{"formula": "In4AlGaAs4Sb2", "sg": "C2", "xc": "DFT (PBEsol)", "ΔE_mix vs. Imm2 In₂AlAs₂Sb and Imm2 In₂GaAs₂Sb [meV atom⁻¹]": 0.577}